[GGA-PBEsol] ordered Hf0.5Zr0.25Ti0.25O2 (space group I-4, No. 82): cell volume per atom = 10.8 Å³/atom
[r²SCAN] HgYCsSe3(110) slab (space group Cmcm, No. 63), d_slab = 12.2 Å: IP = 5.37 eV
[PBE+D3] ordered AlSb0.5As0.5 (space group P-4m2, No. 115), indium-on-aluminum substitution, 1 in every 16 substituted: calculated widest DOS gap near the Fermi level E_F = 0.682 eV, calculated energy gap between occupied and unoccupied states = 0.682 eV
[GGA-PBEsol] GaLiSSe (space group Pmn21, No. 31): cell volume per atom = 21.7 Å³/atom
[r²SCAN+rVV10] alpha-stannous oxide (space group P4/nmm, No. 129): D(E) averaged from about 0.2 eV below to about 0.2 eV above E_F = 0.028 states/eV per atom
[r²SCAN+D3(BJ)-ATM] PtHf4S8Se2 (space group Cm, No. 8) (remark: doubtful: it includes the strain energy of another functional's geometry): ΔE_f = -1.51 eV atom⁻¹
[GGA-PBEsol] anti-CdI2-type disilver fluoride(11-20) slab, d_slab = 7.4 Å: D(E) averaged from about 0.2 eV below to about 0.2 eV above E_F = 0.131 states/eV per atom
[r²SCAN] SiGe7 (space group P-43m): cell volume per atom = 22.4 Å³/atom